crystal, symmetry, system, method, remark, result
Ti5MoC4Si2, P3m1, -, HISS, -, density of states N(E) averaged over approximately E_F ± 0.4 eV 0.220 states/eV per atom
Hf6TiMnPd4, No. 107, -, DFT-PBEsol, not the ground state, density of states N(E) averaged over approximately E_F ± 0.4 eV 0.809 states/eV per atom; electron spin polarization in an energy window around E_F 9.86 %; maximum site-projected spin moment 3.087 μ_B; energy relative to the composition-weighted average of Hf3TiPd2 and Hf3MnPd2 in their P4mm forms 30.07 meV per atom
MnNi3Se4, P-43m, -, DFT-PBEsol, "doubtful: the average over energy may be far from the value at the Fermi level itself, and can even change the other way", density of states N(E) averaged over approximately E_F ± 0.4 eV 0.651 states/eV per atom
NbWSnS6, -, sheet, DFT-r2SCAN, -, density of states N(E) averaged over approximately E_F ± 0.4 eV 0.284 states/eV per atom